The reaction H2O(g) → OH* + H* (dissociative adsorption) at two bonded surface atoms (bare Ge and bare Ge) on otherwise H-covered Ge(110) (1.36 nm² cell) was studied in HSE06-D3(BJ)//r2SCAN+rVV10 with a ωB97M-V cluster correction (remark: not checked against measurements), where its adsorption energy before reaction (negative if bound) equals -0.74 eV and its reaction energy (from the separated reactants to the product) equals -1.45 eV.
The etch step (*Si)3SiH + I(g) → (*Si)3Si• + HI(g) (I• taking H) on Si(111) with a monolayer of H (one on each outermost Si atom) (simulation box with 1.15 nm² in-plane area) was studied in RPBE//r2SCAN+rVV10 (remark: not checked against measurements; without the halogen atom's spin-orbit coupling), where its adsorption energy before reaction (negative if bound) equals -0.26 eV and its reaction energy (from the separated reactants to the separated products) equals 0.03 eV.